- MoSTe (P3m1), neutral Va_Mo (site 2 of 4), pure-element reservoirs, 36-atom supercell: PET-OMat-S (machine-learned potential) (remark: doubtful: it includes the strain energy of another functional's geometry) E_f 3.59 eV
- Nb5Te4 (I4/m), neutral Te interstitial, 27-atom cell, Nb-rich: GGA-PBEsol E_f 6.10 eV
- ZnAlInSe₄ (I-4), neutral In_Al, pure-element reservoirs, 35-atom supercell: MACE-MPA-0+D3(BJ) (machine-learned potential) E_f 0.88 eV
- cubic disilver oxide, neutral Va_Ag, Ag-rich limit, 48-atom supercell: PBE+D4 (remark: doubtful: it includes the strain energy of another functional's geometry) E_f -0.20 eV
- CsRbPdCl₆ (F-43m), neutral Va_Cl, pure-element reservoirs, 36-atom supercell: DFT-LDA (remark: doubtful: it includes the strain energy of another functional's geometry) E_f 1.89 eV
- VNbSe₄ (P-6m2), neutral Va_Nb, pure-element reservoirs, 24-atom supercell: GGA-PBE (remark: doubtful: it includes the strain energy of another functional's geometry) E_f 3.99 eV
- InAl2P2As (Imm2), neutral As-on-In antisite, 30-atom cell, from the pure elements: GGA-PBEsol E_f 1.65 eV
- alpha-Sn (Fd-3m), neutral Sn vacancy, 32-atom cell, from the pure elements: GGA-PBE E_f 1.93 eV; vs experiment: Sn (I41/amd): vacancy formation energy 0.51 eV (single-vacancy assignment uncertain)
- La₂Si₃O₉ (P6₃/m), neutral Va_O (2-fold site), pure-element reservoirs, 28-atom supercell: GGA-PBE (remark: doubtful: it includes the strain energy of another functional's geometry) E_f 4.72 eV
- ceria (CeO2) (Fm-3m), neutral Ce vacancy, 24-atom cell, Ce-rich: SCAN (remark: doubtful: it includes the strain energy of another functional's geometry) E_f 18.29 eV
- SnSi4 (Cm), neutral Sn vacancy (site 1 of 2), 30-atom cell, Si-rich: vdW-DF-C09 (remark: doubtful: it includes the strain energy of another functional's geometry) E_f 3.38 eV
- W₃MoSi₈ (Pmmm), neutral Va_W (site 2 of 2), pure-element reservoirs, 24-atom supercell: GGA-PBE E_f 3.15 eV